DFT results

Task: estimate the DFT (r2SCAN) result for Yb5Fe4Al17Si6 (P4/mmm, #123).
Answer: electronic DOS at the Fermi energy 0.39 per eV per atom

Q: What does DFT (r2SCAN) give for CrCoIrAl (F-43m, #216)?
A: The electronic DOS at the Fermi energy is 0.33 per eV per atom.

Q: What does DFT (r2SCAN) give for Hf5Al11 (P4mm)?
A: The electronic DOS at the Fermi energy is 0.32 per eV per atom.

Task: estimate the DFT (r2SCAN) result for Pu2Tc2Ge2C (C2/m, #12).
Answer: electronic DOS at the Fermi energy 0.79 per eV per atom

Task: estimate the DFT (r2SCAN) result for TiRuRhGa (F-43m, #216).
Answer: electronic DOS at the Fermi energy 0.065 per eV per atom

Q: What does DFT (r2SCAN) give for Sr2Al7 (P-3m1, #164)?
A: The electronic DOS at the Fermi energy is 0.42 per eV per atom.

Task: estimate the DFT (r2SCAN) result for TaRh2Pt4 (C2/m, #12).
Answer: electronic DOS at the Fermi energy 0.90 per eV per atom

Task: estimate the DFT (r2SCAN) result for Sc4RhPdGa2 (R-3m).
Answer: electronic DOS at the Fermi energy 0.54 per eV per atom

Task: estimate the r2SCAN+rVV10 result for Ba2AgZrSe5 (Cmc2_1, #36).
Answer: electronic DOS at the Fermi energy 0.38 per eV per atom

Task: estimate the r2SCAN+rVV10 result for Pd3TiSe4 (P-43m, #215).
Answer: electronic DOS at the Fermi energy 0.61 per eV per atom

Q: What does DFT (r2SCAN) give for TiPd5Au6 (Cmmm, #65)?
A: The electronic DOS at the Fermi energy is 0.45 per eV per atom.

Q: What does DFT (r2SCAN) give for La2TiZnAs2O2 (P-4m2, #115)?
A: The electronic DOS at the Fermi energy is 0.48 per eV per atom.

Q: What does DFT (r2SCAN) give for ScGa6 (P4/nbm, #125)?
A: The electronic DOS at the Fermi energy is 0.18 per eV per atom.

Task: estimate the r2SCAN+rVV10 result for V3InSb5 (P6/mmm, #191).
Answer: electronic DOS at the Fermi energy 0.53 per eV per atom

Q: What does DFT (r2SCAN) give for BaZnGa2 (R-3m)?
A: The electronic DOS at the Fermi energy is 0.46 per eV per atom.

Q: What does DFT (r2SCAN) give for Sc2Zr4In3N3 (C2/c, #15)?
A: The electronic DOS at the Fermi energy is 0.25 per eV per atom.

Q: What does DFT (r2SCAN) give for SrNbIr (P4/nmm, #129)?
A: The electronic DOS at the Fermi energy is 0.70 per eV per atom.

Task: estimate the DFT (r2SCAN) result for LaNi10Si2 (P4/nmm, #129).
Answer: electronic DOS at the Fermi energy 0.57 per eV per atom

Q: What does DFT (r2SCAN) give for TiV5Mn6 (Cmmm, #65)?
A: The electronic DOS at the Fermi energy is 0.52 per eV per atom.

Task: estimate the r2SCAN+rVV10 result for Sn4BiSb3 (Pm-3m).
Answer: electronic DOS at the Fermi energy 0.45 per eV per atom

Q: What does DFT (r2SCAN) give for LaAg4Sn (F-43m, #216)?
A: The electronic DOS at the Fermi energy is 0.45 per eV per atom.

Q: What does DFT (r2SCAN) give for Sc2CrB6 (Pbam, #55)?
A: The electronic DOS at the Fermi energy is 0.19 per eV per atom.

Task: estimate the r2SCAN+rVV10 result for La2MgGaSe5 (Cmc2_1, #36).
Answer: electronic DOS at the Fermi energy 0.22 per eV per atom

Q: What does DFT (r2SCAN) give for WPt3Zn2 (P4/mmm, #123)?
A: The electronic DOS at the Fermi energy is 0.40 per eV per atom.